Relaxed structures from a DFT study of gaseous V(NHMe)4; name: tetrakis(methylamido)vanadium

They can include metastable forms and fragments. An ion may have rearranged or come apart. Learned potentials proposed many of the starting structures.

The neutral form of V(NHMe)4 (4 C, 16 H, 4 N and 1 V atoms, doublet), relaxed in ωB97X-D3(BJ):
25
pbc="F F F"
V 0.002 0.002 0
C -1.764 1.102 -2.088
N -1.243 1.156 -0.731
H -2.745 0.597 -2.151
H -1.063 0.541 -2.726
H -1.876 2.111 -2.526
H -1.849 1.679 -0.109
C 1.328 0.119 2.631
N 0.564 0.775 1.583
H 0.976 0.409 3.639
H 2.41 0.34 2.576
H 1.209 -0.972 2.541
H 0.63 1.786 1.636
C 1.921 0.795 -2.092
N 1.327 -0.243 -1.266
H 1.238 1.657 -2.144
H 2.096 0.447 -3.127
H 2.886 1.161 -1.694
H 1.912 -1.068 -1.206
C -1.488 -2.02 1.548
N -0.642 -1.681 0.415
H -1.197 -2.984 2.004
H -1.388 -1.244 2.323
H -2.559 -2.083 1.28
H -0.685 -2.38 -0.318

The cation of V(NHMe)4 (4 C, 16 H, 4 N and 1 V atoms, charge +1, singlet), relaxed in ωB97X-D3(BJ):
25
pbc="F F F"
V 0.399 0.166 -0.065
C -2.418 -0.182 0.477
N -1.316 0.687 0.067
H -3.097 -0.391 -0.365
H -2.023 -1.139 0.849
H -2.996 0.284 1.29
H -1.606 1.636 -0.143
C 1.245 2.256 -1.632
N 1.46 1.554 -0.366
H 2.15 2.223 -2.26
H 0.426 1.776 -2.194
H 0.963 3.306 -1.456
H 2.198 1.92 0.222
C -0.126 -2.264 -1.602
N 0.713 -1.112 -1.282
H -0.53 -2.188 -2.624
H 0.454 -3.196 -1.517
H -0.971 -2.322 -0.902
H 1.518 -1.019 -1.895
C 0.395 -0.113 2.829
N 0.871 -0.528 1.511
H 1.245 0.184 3.464
H -0.278 0.748 2.73
H -0.145 -0.934 3.329
H 1.466 -1.349 1.535

The anion of V(NHMe)4 (4 C, 16 H, 4 N and 1 V atoms, charge -1, triplet), relaxed in ωB97X-D3(BJ):
25
pbc="F F F"
V -0.003 -0.001 0
C -1.717 1.312 -2.149
N -1.193 1.34 -0.801
H -2.711 0.817 -2.246
H -1.026 0.747 -2.798
H -1.826 2.324 -2.603
H -1.837 1.813 -0.176
C 1.04 0.307 2.844
N 0.262 0.847 1.75
H 0.622 0.552 3.847
H 2.104 0.638 2.86
H 1.06 -0.794 2.77
H 0.271 1.862 1.772
C 1.893 0.684 -2.282
N 1.274 -0.328 -1.455
H 1.237 1.571 -2.327
H 2.057 0.356 -3.334
H 2.88 1.044 -1.91
H 1.886 -1.132 -1.356
C -1.21 -2.301 1.587
N -0.354 -1.865 0.506
H -0.849 -3.226 2.093
H -1.252 -1.515 2.36
H -2.266 -2.5 1.288
H -0.342 -2.553 -0.24
